Simulation summary

ZnO:Be (25 cat%), layered hexagonal structure with the layers fixed flat, stress-free, one quasi-random Zn36Be12O48 cell by r²SCAN+rVV10 (remark: not checked against measurements) => lattice constant a 3.211 Å, lattice constant c 4.622 Å